Computed values

Task: estimate the r²SCAN result for ilmenite-type ZnGeO3 (-1.5% biaxial strain in the (11-20) plane).
Answer: volume per atom 10 Å^3/atom

Task: estimate the MS-B86bl result for YSc3C2 (space group R-3m).
Answer: volume per atom 19 Å^3/atom

Q: What does GGA-PBEsol give for La5Si2O12 (space group C2/m)?
A: The volume per atom is 14 Å^3/atom.

Task: estimate the r2SCAN+rVV10 result for Ba3Hf2TiO9 (space group P-3m1).
Answer: volume per atom 14 Å^3/atom